Crystal & System & Theory & Remark & Result \\
\hline
amorphous hydrogenated silicon carbonitride (a-SiCN:H) containing 39 at.% hydrogen (Si₃₆N₂₂C₂₈H₅₄ model) & reaction Si-CH3 + HCl → Si-Cl + CH4 of one molecule with one Si-CH3 bond, at one 1.87 Å bond picked as typical, with the attacked Si bonded to 1 H and 3 C, and the leaving C to 3 H and 1 Si at angles of 105°, 113° and 114° to the bond, with the molecule beside it, before it reacts & r2SCAN+rVV10 & the glass is a bond-switching model & Bader charge on the attacked Si atom 2.74 e; net Bader charge on the departing C -0.73 e; QTAIM charge of the molecule's Cl atom -0.50 e; Bader charge on the transferred H atom 0.40 e \\
amorphous porous organosilicate (SiCOH) with a 2:3 molar ratio of methyl groups to silicon (Si₂₇C₁₈O₄₅H₅₄ structural model) & reaction Si-CH3 + H2 → Si-H + CH4 of one molecule with one Si-CH3 bond, transition structure for one typical scissile bond (originally 1.83 Å), attack at Si bearing 3 O and 1 C, leaving-group C attached to 3 H and 1 Si at 110°, 110° and 112° to the intact bond & r2SCAN+rVV10 & the glass is a bond-switching model; other bonds change too & Bader charge on the attacked Si atom 3.20 e; net Bader charge on the departing C -0.52 e; net atomic charge of the molecule's attacking H from Bader analysis -0.50 e; Bader charge on the transferred H atom 0.10 e \\
a-SiC:H (42 at.% H, Si₄₀C₄₄H₆₀) & reaction Si-H + H2 → Si-H + H2 of one molecule with one Si-H bond, at one 1.47 Å bond picked for a low transition state, with the attacked Si bonded to 1 H and 3 C, and the leaving H to 1 Si, before the molecule comes & r2SCAN+rVV10 & the glass is a bond-switching model & Bader charge on the attacked Si atom 2.72 e; net Bader charge on the departing H -0.67 e \\
amorphous Si2N2O & reaction Si-N + H2 → Si-H + H-N of one molecule with one Si-N bond, at one 1.88 Å bond picked for a low transition state and for a low product, with the attacked Si bonded to 4 N, and the leaving N to 3 Si at angles of 89° and 156° to the bond, before the molecule comes & r2SCAN+rVV10 & a learned potential made the glass & Bader charge on the attacked Si atom 3.02 e; net Bader charge on the departing N -2.24 e \\
amorphous organosilica (SiCOH) with a quarter of its siloxane linkages replaced by Si-CH₂-Si (represented by Si₃₂C₁₆O₄₈H₃₂) & reaction Si-O + H2O → Si-OH + H-O of one molecule with one Si-O bond, single representative site, Si-O length 1.64 Å, attacked Si coordination 2 O + 2 C, leaving O coordination 2 Si, Si-O-Si angle 131 deg, intact molecule beside the bond & r2SCAN+rVV10 & the glass is a bond-switching model & Bader charge on the attacked Si atom 3.03 e; net Bader charge on the departing O -1.64 e; QTAIM charge of the molecule's O atom -1.29 e; Bader charge on the transferred H atom 0.63 e \\
a-Si:H supercell of composition H₁₂Si₁₀₈ (hydrogen atomic fraction 10%) & reaction Si-Si + H2 → Si-H + H-Si of one molecule with one Si-Si bond, at one 2.33 Å bond picked as typical, with the attacked Si bonded to 4 Si, and the leaving Si to 4 Si at angles of 89°, 111° and 134° to the bond, with the molecule beside it, before it reacts & r2SCAN+rVV10 & a learned potential made the glass & Bader charge on the attacked Si atom 0.02 e; net Bader charge on the departing Si 0.09 e; net atomic charge of the molecule's attacking H from Bader analysis 0.01 e; Bader charge on the transferred H atom -0.02 e \\
methylated silica glass (SiCOH) with equal numbers of methyl groups and Si atoms (simulation cell Si₂₂C₂₂O₃₃H₆₆) & reaction Si-CH3 + HF → Si-F + CH4 of one molecule with one Si-CH3 bond, at one 1.85 Å bond picked for a low transition state, with the attacked Si bonded to 2 O and 2 C, and the leaving C to 3 H and 1 Si at angles of 111°, 111° and 113° to the bond, before the molecule comes & r2SCAN+rVV10 & the glass is a bond-switching model & Bader charge on the attacked Si atom 3.04 e; net Bader charge on the departing C -0.73 e \\
hydrogenated amorphous silicon nitride (SiN:H) with 20% H (modelled as Si44N62H26) & reaction Si-H + H2O → Si-OH + H2 of one molecule with one Si-H bond, at one 1.48 Å bond picked for a low product, with the attacked Si bonded to 1 H and 3 N, and the leaving H to 1 Si, before the molecule comes & r2SCAN+rVV10 & the glass is a bond-switching model & Bader charge on the attacked Si atom 3.00 e; net Bader charge on the departing H -0.68 e \\
H-containing amorphous SiOCN (11 at.% H, simulated as Si₄₀O₄₀N₁₈C₁₀H₁₄) & reaction Si-N + HCl → Si-Cl + H-N of one molecule with one Si-N bond, at one 1.69 Å bond picked for a low transition state, with the attacked Si bonded to 2 O and 2 N, and the leaving N to 1 H and 2 Si at angles of 117° and 135° to the bond, at the transition state & r2SCAN+rVV10 & the glass is a bond-switching model; the highest of 2 saddles; the attacked bond doesn't fully break; a higher saddle may lie on the way & Bader charge on the attacked Si atom 3.13 e; net Bader charge on the departing N -1.74 e; QTAIM charge of the molecule's Cl atom -0.74 e; Bader charge on the transferred H atom 0.44 e \\
amorphous silicon oxycarbide with 9% C and no H (modelled as Si42C10O64) & reaction Si-C + HF → Si-F + H-C of one molecule with one Si-C bond, at one 2.05 Å bond picked for a low transition state, with the attacked Si bonded to 2 O and 2 C, and the leaving C to 4 Si at angles of 100°, 101° and 113° to the bond, at the transition state & r2SCAN+rVV10 & the glass is a bond-switching model & Bader charge on the attacked Si atom 2.89 e; net Bader charge on the departing C -2.55 e; QTAIM charge of the molecule's F atom -0.80 e; Bader charge on the transferred H atom 0.68 e \\
Si₃₀C₁₀O₅₅H₃₀ model of organosilicate glass (SiCOH) with a methyl-to-silicon ratio of 1:3 & reaction Si-O + NH3 → Si-NH2 + H-O of one molecule with one Si-O bond, before the molecule approaches to attack Si with 4 O neighbours, at one 1.62 Å bond chosen for a low-lying transition state, the departing O joined to 2 Si at 122° to the bond & r2SCAN+rVV10 & the glass is a bond-switching model & Bader charge on the attacked Si atom 3.26 e; net Bader charge on the departing O -1.63 e \\
F-doped silicon oxide (SiOF) with 7 at.% F (amorphous Si₃₆F₈O₆₈ model) & reaction Si-F + NH3 → Si-NH2 + HF of one molecule with one Si-F bond, at one 1.58 Å bond picked for a low product, with the attacked Si bonded to 1 F and 3 O, and the leaving F to 1 Si, with the molecule beside it, before it reacts & r2SCAN+rVV10 & the glass is a bond-switching model & Bader charge on the attacked Si atom 3.26 e; net Bader charge on the departing F -0.87 e; QTAIM charge of the molecule's N atom -1.41 e; Bader charge on the transferred H atom 0.48 e \\